First-principles data

r2SCAN gives HgW2SeS3 (P2/m, monoclinic) a net spin moment of 0.00 Bohr magnetons per atom. Experimentally, SrRuO3 (perovskite) has a saturation moment per atom of 0.32 μB (approximate, ground state). r2SCAN predicts that SrRuO3 (C2/m) (remark: the magnetic order is undecided) has a net spin moment of 0.13 Bohr magnetons per atom. r2SCAN gives KNb13O33 (P1, triclinic) a net spin moment of 0.00 Bohr magnetons per atom. r²SCAN+rVV10 predicts that KSr3N8 (P4/nmm, tetragonal) has a net spin moment of 0.00 Bohr magnetons per atom.